Computed values

[r2SCAN+rVV10] bare Pd(111) slab, surface Pd atom (bonded to 9 Pd, and to 2 Si of the adsorbate; 0.1 Å above the adsorbate-free surface's top heavy atom) beside reacted Si2H6 (split into 2 × SiH (on Pd) and 4 × H (on Pd)), adsorbate coverage of 0.95 per nm² (remark: other products may be lower): length of the shortest palladium–palladium bond = 2.73 angstrom, longest Pd-Pd bond distance = 2.86 angstrom, min. Pd-Si bond length (Si in adsorbate) = 2.28 angstrom, length of the longest palladium–silicon bond to the adsorbed species = 2.29 angstrom